Computed values

When gaseous TiCl(OMe)⁻ (doublet, anion of: chloro(methoxo)titanium) is calculated with PBE0-D3(BJ)//ωB97X-D3(BJ), the electronic energy of the quartet relative to the doublet is 0.15 eV.
When gaseous Ru(OMe)3 (name: trimethoxoruthenium) is calculated with PBE0-D3(BJ)//ωB97X-D3(BJ), the electronic energy of the quartet relative to the doublet is 0.44 eV.
When gaseous NH⁺ (doublet, cation of: imidogen) is calculated with PBE0-D3(BJ)//ωB97X-D3(BJ) (remark: a ground state's spin is unsure), the electronic energy of the quartet relative to the doublet is -0.11 eV.
We ran PBE0-D3(BJ)//ωB97X-D3(BJ) on gaseous Ru(CO)2⁺ (doublet, cation of: dicarbonylruthenium) and found that its electronic energy of the quartet relative to the doublet is 0.34 eV.
When gaseous Mo(C6H6)(CO)⁺ (doublet, cation of: (benzene)(carbonyl)molybdenum) is calculated with PBE0-D3(BJ)//ωB97X-D3(BJ), the electronic energy of the quartet relative to the doublet is 0.47 eV.
When gaseous FeCp(SiH3)(CO)⁻ (doublet, anion of: carbonyl(cyclopentadienyl)(silyl)iron) is calculated with PBE0-D3(BJ)//ωB97X-D3(BJ), the electronic energy of the quartet relative to the doublet is 0.41 eV.
We ran ωB97M-V//ωB97X-D3(BJ) on gaseous Ru(OH)3 (name: trihydroxoruthenium) and found that its electronic energy of the quartet relative to the doublet is 0.45 eV.
We ran PBE0-D3(BJ)//ωB97X-D3(BJ) on gaseous Nb(OH)3⁻ (doublet, anion of: trihydroxoniobium) and found that its electronic energy of the quartet relative to the doublet is 0.02 eV.
We ran B2GP-PLYP-D3(BJ)//ωB97X-D3(BJ) on gaseous RuCl2(CO)2⁺ (doublet, cation of: dicarbonyldichlororuthenium) (remark: a ground state's spin is unsure) and found that its electronic energy of the quartet relative to the doublet is 0.17 eV.
We ran B2GP-PLYP-D3(BJ)//ωB97X-D3(BJ) on gaseous Fe(CO)3(NCMe)⁻ (doublet, anion of: (acetonitrile)tricarbonyliron) (remark: spin-contaminated) and found that its electronic energy of the quartet relative to the doublet is 0.80 eV.
When gaseous RuO2(OH) (name: hydroxodioxoruthenium) is calculated with ωB97M-V//ωB97X-D3(BJ), the electronic energy of the quartet relative to the doublet is 0.46 eV.
When gaseous Mo(PF3)2⁻ (doublet, anion of: bis(trifluorophosphine)molybdenum) is calculated with r2SCAN-D4//ωB97X-D3(BJ), the electronic energy of the quartet relative to the doublet is 0.36 eV.
We ran r2SCAN-D4//ωB97X-D3(BJ) on gaseous MoBr2(CO)2⁺ (doublet, cation of: dibromodicarbonylmolybdenum) and found that its electronic energy of the quartet relative to the doublet is 0.58 eV.
We ran r2SCAN-D4//ωB97X-D3(BJ) on gaseous W(OMe)3 (name: trimethoxotungsten) and found that its electronic energy of the quartet relative to the doublet is 0.09 eV.
We ran r2SCAN-D4//ωB97X-D3(BJ) on gaseous TiF2⁻ (doublet, anion of: titanium difluoride) and found that its electronic energy of the quartet relative to the doublet is 0.09 eV.
We ran B2GP-PLYP-D3(BJ)//ωB97X-D3(BJ) on gaseous TiF(NMe2)⁻ (doublet, anion of: (dimethylamido)fluorotitanium) (remark: spin-contaminated) and found that its electronic energy of the quartet relative to the doublet is 0.31 eV.
When gaseous Mo(NtBu)Me2⁻ (doublet, anion of: (tert-butylimido)dimethylmolybdenum) is calculated with r2SCAN-D4//ωB97X-D3(BJ) (remark: a ground state's spin is unsure), the electronic energy of the quartet relative to the doublet is -0.04 eV.
We ran r2SCAN-D4//ωB97X-D3(BJ) on gaseous HfCpH⁻ (doublet, anion of: (cyclopentadienyl)hydridohafnium) and found that its electronic energy of the quartet relative to the doublet is 0.13 eV.
We ran ωB97M-V//ωB97X-D3(BJ) on gaseous WF2Cl2⁻ (doublet, anion of: dichlorodifluorotungsten) and found that its electronic energy of the quartet relative to the doublet is 0.19 eV.
We ran ωB97M-V//ωB97X-D3(BJ) on gaseous IrF2(OH)⁺ (doublet, cation of: difluoro(hydroxo)iridium) and found that its electronic energy of the quartet relative to the doublet is 0.29 eV.
We ran B2GP-PLYP-D3(BJ)//ωB97X-D3(BJ) on gaseous Ru(chd)⁻ (doublet, anion of: (1,3-cyclohexadiene)ruthenium) and found that its electronic energy of the quartet relative to the doublet is 0.69 eV.
We ran r2SCAN-D4//ωB97X-D3(BJ) on gaseous Fe(CO)3(NH3)⁻ (doublet, anion of: amminetricarbonyliron) and found that its electronic energy of the quartet relative to the doublet is 0.56 eV.
When gaseous IrOCl⁺ (doublet, cation of: chlorooxoiridium) is calculated with r2SCAN-D4//ωB97X-D3(BJ), the electronic energy of the quartet relative to the doublet is 0.22 eV.
We ran r2SCAN-D4//ωB97X-D3(BJ) on gaseous La(iPrCp)⁻ (doublet, anion of: (isopropylcyclopentadienyl)lanthanum) and found that its electronic energy of the quartet relative to the doublet is 0.30 eV.